H2O(ads) on CH2CHCH2-precovered Rh(211) with a CH2CHCH2 areal density of 2.8 × 10^14 cm⁻², supercell area of 1.07 nm² by rev-vdW-DF2 → smallest bond length between O of the adsorbate and Rh of the surface 2.33 angstrom, O–H bond distance in the adsorbate 0.99 angstrom